[r²SCAN ΔSCF on r²SCAN+rVV10 geometries] amorphous Al2O3 with 7.2 F per nm², surface Al atom (bonded to 4 O and F, and to O of the adsorbate; 1.7 Å below the adsorbate-free surface's top heavy atom) beside intact adsorbed HCOOH, coverage 0.90 per nm² (remark: its lab check passed, but had no case like this; one small patch, and a learned potential made the glass; the surface is metastable, as it has a lower form): core-level Al 2p3/2 binding-energy shift (relative to the substrate's own line) = 0.77 eV, initial-state part of the Al 2p3/2 shift (relative to the substrate's own line) = 0.59 eV, final-state (screening) part of the Al 2p3/2 shift (relative to the substrate's own line) = 0.18 eV